Calculated properties

Q: What does MS-PBEl give for a (1 0 1)-oriented surface of lanthanum gold oxide LaAuO (P4/nmm, No. 129) (10.6 Å thick layer)?
A: The electron affinity is 3.2 eV.

Task: estimate the HSE12s+SOC result for GaAlSSe2(0 1 0) surface (Cc, No. 9) (23.0 Å thick layer).
Answer: electron affinity 3.6 eV

Q: What does HISS give for the (001) surface of Rb2PdN2O4Cl2 (Cmce) (11.6 Å film)?
A: The electron affinity is 3.3 eV.

Task: estimate the r2SCAN meta-GGA result for a (11-20)-oriented surface of copper aluminum selenide CuAlSe2 (R3m, No. 160) (7.9 Å thick layer).
Answer: electron affinity 4.0 eV